- CrFeB2 (space group Pmc21), (010) surface, 8.1 Å film: PBEsol E_vac − EF 4.6 eV
- ordered NiGe0.5Si0.5(1 0 0) (space group Pmn2_1), 10.1 Å film: PBEsol E_vac − EF 4.8 eV
- CoGe(1 1 0) (space group Pm-3m), 8.3 Å film: PBE E_vac − EF 4.6 eV
- barium platinum antimonide (BaPtSb) (space group P-6m2), (11-20) slab, 4.6 Å film: r2SCAN E_vac − EF 3.6 eV
- intermetallic CoNi2Al3(1 0 0) (space group Cmmm), 8.1 Å film: PBEsol E_vac − EF 4.9 eV
- CSi(10-10) (space group P6_3/mmc), 12.4 Å film: PBE E_vac − EF 5.9 eV [experiment: CSi (hexagonal (listed as wurtzite), P63mc): work function 4.4 eV]
- titanium tantalum nitride (TiTaN2) (space group P-3m1), (10-10) slab, 10.2 Å film: r²SCAN+SOC E_vac − EF 4.1 eV
- Hf4PtCd (space group C2/m), (100) surface, 22.6 Å film: PBEsol E_vac − EF 4.1 eV
- yttrium tantalum silicide (YTaSi2) (space group Pmc2_1), (0 1 0) slab, 15.9 Å film: PBEsol E_vac − EF 3.3 eV
- intermetallic CoCuAl2(0 1 0) (space group Cmmm), 9.8 Å film: PBE E_vac − EF 4.4 eV
- vanadium rhodium cobalt germanide (V2RhCoGe2) (space group Pmn2_1), (1 0 0) slab, 5.6 Å film: vdW-DF-cx E_vac − EF 4.6 eV
- ScHf3, (0001) film, about 10 Å thick, with Cd for the outermost Hf: PBE E_vac − EF 4.0 eV
- HfZrC (space group Pmn21), (100) surface, 6.6 Å film: LDA E_vac − EF 3.4 eV
- white tin (Sn), (1 1 0) slab, 6.2 Å film: LDA E_vac − EF 4.4 eV [experiment: Sn (β, tetragonal, I41/amd): work function 4.38 eV (photoelectric)]
- froodite (Bi2Pd), (0 1 0) slab, 6.4 Å film: r2SCAN E_vac − EF 4.2 eV
- ordered WSe0.25Te1.75 (space group Pm), free-standing 2D crystal, 1 layer: LDA E_vac − EF 4.6 eV
- rock-salt HfN(0 0 1) (space group Fm-3m), 4.5 Å film: PW91 E_vac − EF 2.8 eV [experiment: HfN (Fm-3m): work function 3.7 eV]
- intermetallic InAuPdSn(11-20) (space group P3m1), 6.3 Å film: PBE E_vac − EF 4.4 eV
- intermetallic CoFe, (100)-oriented slab, about 8 Å thick, with Mn for the outermost Fe: PBE E_vac − EF 3.9 eV
- Ge2HfSi2Ti(1 0 0) (space group C2), 4.4 Å film: PBEsol E_vac − EF 4.3 eV
- CNTi4(1 0 0) (space group I-4m2), 4.2 Å film: PBEsol E_vac − EF 3.6 eV
- 1T-RhTe2(10-10) (space group P-3m1), 13.5 Å film: PBEsol E_vac − EF 4.7 eV
- GeSe, Sb on the Se site in a sheet, 1 in 18: HSE06 E_vac − EF 4.7 eV
- intermetallic Cu2NiSn(0 0 1) (space group Cmcm), 6.5 Å film: PBE E_vac − EF 4.5 eV